First-principles data

ωB97X-D3(BJ) gives the reactant complex of the gas-phase protolysis Pt(acac)2 + H2O2 → Pt(acac)(OOH) + Hacac (singlet; Hacac: acetylacetone (enol), acac: acetylacetonate) a r(Pt–O) of the scissile bond of 1.99 Å, a Mayer bond index of the Pt-O bond that the reaction cleaves of 1.18, a r(H–O) of the scissile bond of 0.98 Å, a Mayer bond index of the H-O bond that the reaction cleaves of 0.96, a distance between the Pt and O atoms that become bonded in the reaction of 4.08 Å and a Mayer bond order of the Pt–O bond formed in the reaction of 0.00.

ωB97X-D3(BJ) gives the entrance-channel complex of the gas-phase protolysis reaction Pt(acac)2 + CH3CH(CH3)OH = Pt(CH3CH(CH3)O)(acac) + Hacac (singlet; Hacac: acetylacetone (enol), acac: acetylacetonate) a r(Pt–O) of the scissile bond of 1.99 Å, a Mayer bond index of the Pt-O bond that the reaction cleaves of 1.19, a r(H–O) of the scissile bond of 0.97 Å, a Mayer bond index of the H-O bond that the reaction cleaves of 0.95, a distance between the Pt and O atoms that become bonded in the reaction of 3.92 Å and a Mayer bond order of the Pt–O bond formed in the reaction of 0.00.